{"compound": "(0001) face of ruthenium with 25% of its hcp hollows filled by oxygen in a 2×2 superstructure", "system": "I atom (bonded to 3 Ru of the surface) of reacted SiH2I2 (split into HISi (on O and Ru), H (on Ru) and I (on Ru)), coverage 0.99 per nm²", "method": "r2SCAN ΔSCF on r2SCAN+rVV10 geometries", "remark": "its lab check passed, but had no case like this; other products may be lower", "I 3d5/2 binding energy (referenced to the Fermi level, calibrated to one measured line) [eV]": 619.67}
{"compound": "platinum", "space_group": "Fm-3m", "system": "freestanding 1.18 nm (100) film, 6 atomic layers", "method": "RPBE on rescaled PBEsol geometries", "remark": "not checked against measurements", "per-atom excess energy E_exc vs. bulk (0 K) [eV per atom]": 0.266, "excess energy normalized by the nominal surface area at 0 K [J/m2]": 1.60}